DFT results

formula	symmetry	functional	result
La$_{2}$Rh$_{3}$ZnGa$_{4}$	P-4m2, No. 115	r2SCAN	imaginary part of the interband dielectric function at 0.5 eV 86; imaginary part of the interband dielectric function at 0.75 eV 46; imaginary part of the interband dielectric function at 1 eV 37; imaginary part of the interband dielectric function at 1.25 eV 26; imaginary part of the interband dielectric function at 1.5 eV 17; imaginary part of the interband dielectric function at 2 eV 18
Sr$_{2}$NiGa	R3m, No. 160	r2SCAN+rVV10	imaginary part of the interband dielectric function at 0.5 eV 59; imaginary part of the interband dielectric function at 0.75 eV 22; imaginary part of the interband dielectric function at 1 eV 19; imaginary part of the interband dielectric function at 1.25 eV 20; imaginary part of the interband dielectric function at 1.5 eV 13; imaginary part of the interband dielectric function at 2 eV 7.8
YZrNi$_{8}$B$_{2}$	P6/mmm, No. 191	r2SCAN	imaginary part of the interband dielectric function at 0.5 eV 95; imaginary part of the interband dielectric function at 0.75 eV 67; imaginary part of the interband dielectric function at 1 eV 46; imaginary part of the interband dielectric function at 1.25 eV 37; imaginary part of the interband dielectric function at 1.5 eV 33; imaginary part of the interband dielectric function at 2 eV 24
Hf2MoAl	P4/mmm	r2SCAN	imaginary part of the interband dielectric function at 3 eV 26; imaginary part of the interband dielectric function at 5 eV 7.7
LaScRuO$_{6}$	P312, No. 149	r2SCAN	imaginary part of the interband dielectric function at 3 eV 5.1; imaginary part of the interband dielectric function at 5 eV 1.1
ScMg$_{2}$Zn$_{3}$	P-3m1, No. 164	r2SCAN	imaginary part of the interband dielectric function at 0.5 eV 78; imaginary part of the interband dielectric function at 0.75 eV 69; imaginary part of the interband dielectric function at 1 eV 56; imaginary part of the interband dielectric function at 1.25 eV 36; imaginary part of the interband dielectric function at 1.5 eV 22; imaginary part of the interband dielectric function at 2 eV 17
SrInGa	C2/m, No. 12	r2SCAN	imaginary part of the interband dielectric function at 0.5 eV 26; imaginary part of the interband dielectric function at 0.75 eV 28; imaginary part of the interband dielectric function at 1 eV 29; imaginary part of the interband dielectric function at 1.25 eV 27; imaginary part of the interband dielectric function at 1.5 eV 27; imaginary part of the interband dielectric function at 2 eV 30
InVF$_{2}$	R-3m, No. 166	r2SCAN+U+rVV10	imaginary part of the interband dielectric function at 0.5 eV 12; imaginary part of the interband dielectric function at 0.75 eV 13; imaginary part of the interband dielectric function at 1 eV 8.7; imaginary part of the interband dielectric function at 1.25 eV 3.0; imaginary part of the interband dielectric function at 1.5 eV 2.0; imaginary part of the interband dielectric function at 2 eV 1.1
WMnCo$_{2}$	P4/mmm, No. 123	r2SCAN	imaginary part of the interband dielectric function at 0.5 eV 33; imaginary part of the interband dielectric function at 0.75 eV 20; imaginary part of the interband dielectric function at 1 eV 22; imaginary part of the interband dielectric function at 1.25 eV 19; imaginary part of the interband dielectric function at 1.5 eV 20; imaginary part of the interband dielectric function at 2 eV 22
Cs$_{3}$RbTl$_{2}$F$_{9}$	P-3m1, No. 164	r2SCAN	imaginary part of the interband dielectric function at 3 eV 0.00; imaginary part of the interband dielectric function at 5 eV 1.6
LaIrGa$_{6}$	P4/mmm, No. 123	r2SCAN	imaginary part of the interband dielectric function at 0.5 eV 87; imaginary part of the interband dielectric function at 0.75 eV 54; imaginary part of the interband dielectric function at 1 eV 35; imaginary part of the interband dielectric function at 1.25 eV 23; imaginary part of the interband dielectric function at 1.5 eV 18; imaginary part of the interband dielectric function at 2 eV 19
Y$_{2}$TiIr$_{4}$Si$_{3}$	P-4m2, No. 115	r2SCAN	imaginary part of the interband dielectric function at 0.5 eV 46; imaginary part of the interband dielectric function at 0.75 eV 28; imaginary part of the interband dielectric function at 1 eV 28; imaginary part of the interband dielectric function at 1.25 eV 21; imaginary part of the interband dielectric function at 1.5 eV 15; imaginary part of the interband dielectric function at 2 eV 15
Mg$_{2}$ZnGa$_{8}$	P4/mmm, No. 123	r2SCAN	imaginary part of the interband dielectric function at 3 eV 8.7; imaginary part of the interband dielectric function at 5 eV 2.0
Nd$_{2}$Ni$_{2}$Cd	P4/mbm, No. 127	r2SCAN	imaginary part of the interband dielectric function at 3 eV 11; imaginary part of the interband dielectric function at 5 eV 5.6
CeB$_{2}$C	R-3m, No. 166	r2SCAN	imaginary part of the interband dielectric function at 0.5 eV 34; imaginary part of the interband dielectric function at 0.75 eV 31; imaginary part of the interband dielectric function at 1 eV 24; imaginary part of the interband dielectric function at 1.25 eV 22; imaginary part of the interband dielectric function at 1.5 eV 20; imaginary part of the interband dielectric function at 2 eV 15
CuAuSe$_{2}$	C2/m, No. 12	r2SCAN+rVV10	imaginary part of the interband dielectric function at 3 eV 3.6; imaginary part of the interband dielectric function at 5 eV 11